Computed values

Compound	Symmetry	Theory	Remark	Result
YCu₂ScO₂Se₂	#99	r2SCAN	-	computed lowest direct bandgap 1.65 eV
BaGa2Se4	I422	r²SCAN+rVV10	-	average volume per atom 28.5 Å³ per atom
BiRhSbO₆	#163	r2SCAN	metallic, and in good metals electrons carry most of the heat	Pugh's ratio B/G 2.00; compressional wave velocity 5.27 km/s; S-wave velocity VS 2.89 km/s; mean sound velocity vm 3.22 km/s; Debye temperature TD 407 K; κL,min 1.1 W/(m K)
Pd8Ge2Te	C2/m	r2SCAN	-	formation energy per atom -0.40 eV atom⁻¹
Hf₃Zr₂Sb₂	#12	r2SCAN	-	unscreened free-electron (Drude) plasma energy 2.75 eV; smallest eigenvalue of the unscreened plasma frequency tensor 2.47 eV; lowest plasmon energy 17.67 eV; solar absorptivity of the opaque material 47 %; VLT (10 nm film) 26 %; spectral width of the indefinite-permittivity range 0.00 eV
CaMgPtGa	#36	r2SCAN	-	shortest Pt–Ga distance 2.63 Å; shortest Mg–Pt distance 2.65 Å; shortest Ca–Pt distance 2.88 Å
Cm(CO₃)₂	#9	r2SCAN	-	average volume per atom 11.7 Å³ per atom
CrMnIr4Ga2	P4/mmm	r2SCAN	-	Ga 4s electron count per atom (filled states) 1.2; mean energy of the filled gallium 4s states measured from the Fermi level -8.12 eV; Ga 4p electron count per atom (filled states) 2.4; mean energy of the filled gallium 4p states measured from the Fermi level -4.89 eV
PdAl2	I4/mmm	r2SCAN	-	magnitude of CQ(Al) 5.74 MHz; highest zero-field quadrupole resonance frequency of the Al nuclei 1.72 MHz
Cs₂ZrI₂Br₄	#139	r²SCAN+rVV10	-	energy separation ΔE to the next valence band 0.00 eV
NH4BAsO4F	Cc	r²SCAN+rVV10	-	pressure derivative of the band gap 60.7 meV/GPa; computed bandgap volume deformation potential αV -2.38 eV; computed slope of the minimum direct gap vs. ln(V/V0) -2.38 eV; B 39.2 GPa
LaPd₁₀Cu₂	#69	r2SCAN	-	perceptual lightness L* 79; a* coordinate in CIELAB color space 1; CIE b* 3; CIELAB chroma C* 3